Computed values

| Compound | Case | Theory | Remark | ¹⁷O quadrupole coupling constant (C_Q) [MHz] |
|---|---|---|---|---|
| amorphous multicomponent oxide with In, Ga and Zn cations in a mole ratio of 1:4:1 | O atom (bonded to 1 In and 3 Ga; to 3 Ga without the defect; 3.43 Å from the defect) at interstitial H (charge +1; as a hydroxyl; nearest metals Zn at 2.5 Å, Ga at 2.6 Å, In at 2.6 Å, Ga at 2.8 Å and Ga at 2.8 Å) | HSE06 on r2SCAN geometries | such values missed their lab check; a learned potential made the glass; includes a lasting rearrangement of the glass | 3.49 |